According to mBJ, ordered PbHf0.5Ti0.5O3 [P4/mmm] (at 9 GPa) has a hole mass (harmonic mean over directions) of 0.512 m_e.
According to DFT (PBEsol), Cu6PtGa [P4/mmm] (-3% biaxial strain in the (110) plane) has a density of states within about 0.2 eV of the Fermi level of 0.360 states/eV per atom.
According to DFT (PBEsol), ordered Cd0.5Zn0.5S [P3m1] has a hole mass (harmonic mean over directions) of 0.419 m_e.
At the WC level, PtNiSi2 [Pm] shows a calculated band gap of 0.0 eV.
At the DFT (PBE) level, a 2D sheet of ZrSSe (remark: doubtful) shows an electron affinity of 5.7 eV.
According to hybrid DFT (HSE06), GaAl7As8 [P-4m2] has a calculated smallest direct gap of 2.108 eV.
According to DFT (PBEsol), a sheet of BiScS3 has an ionization potential of 6.6 eV.
At the PBE+D3(BJ) level, KAsO3 [Fd-3m] (remark: doubtful) shows a density of states within about 0.4 eV of the Fermi level of 0.049 states/eV per atom.
At the DFT (PBE) level, a 2D sheet of SnSb2Te4 (biaxially strained in plane by +1.5%) shows an ionization potential of 5.1 eV.
At the DFT (PBEsol) level, Al5P4As [I-4] shows a formation energy of -0.5 eV/atom.
At the MACE-MPA-0 (machine-learned potential) level, ordered Ta0.375Nb0.625N [P3m1] (-2.4% biaxial strain in (0001), no Poisson relaxation) shows an energy relative to the unstrained cell of 39.05 meV/atom and a mean in-plane stress, positive in tension of -25.28 GPa.
At the DFT (PBEsol) level, HgZn3S4 [P-4m2] (+2.4% biaxial strain in the (001) plane, other dimensions held) shows a mean distance to the nearest neighbour of 2.389 Å, a shortest distance from S to its first shell of neighbours of 2.361 Å and a longest distance from S to its first shell of neighbours of 2.557 Å.
According to DFT (PBE), Rh2O3 [R-3c] (ε_biax = +2% in the (0001) plane) has a lowest optical phonon at the zone centre (negative if imaginary) of 185.5 cm⁻¹.
At the DFT (PBE) level, Sr2TiNbO6 [P4/mmm] shows a lattice constant a of 4.007 Å, a lattice constant c of 8.007 Å, a density of 5.322 g/cm³, a mean distance to the nearest neighbour of 2.149 Å, a shortest distance from Nb to its first shell of neighbours of 2.004 Å and a longest distance from Nb to its first shell of neighbours of 2.010 Å.
At the DFT (PBE) level, a 2D sheet of AuHO2 (uniaxial Δa/a0 = +0.75%, with a the shortest lattice vector) (remark: doubtful) shows a lattice constant a of 3.104 Å.
According to PBE+D3(BJ), P2Te3 [P21/c] has a density of states within about 0.4 eV of the Fermi level of 0.208 states/eV per atom.